Computed values

At the HSE06@PBE level, a (10-10)-oriented 4H-SiC surface (5.4 Å layer with hydrogen surface passivation) shows a calculated Eg^dir of 4.222 eV. When bulk SiC (cubic, F-43m) is measured, the smallest direct gap is 6.0 eV (300 K).